Compound & Symmetry & Case & Theory & Result \\
\hline
La2 Pt3 Si5 & Ibam & - & r²SCAN & electrical resistivity at 300 K 44 μΩ cm \\
ScAl2Ge2 & P-3m1 & wavelength: 633, thickness: 10 & r²SCAN & b* 0.0; C* value in CIELAB colour space 2; solar absorption efficiency of a flat surface 47 %; luminous transmittance in daylight (10 nm film) 24 %; hyperbolic bandwidth 0.42 eV; polarised reflectance contrast ΔR at 633 nm 3 points \\
C3 Nb2 Ti2 & R$\bar{3}$m & spin-orbit: if heavy & linear response in r²SCAN & EPC constant λ 0.27 \\
Al1 Hf1 Mo1 & Amm2 & (011) surface plane & r²SCAN & surface energy per unit area 2.3 J/m2 \\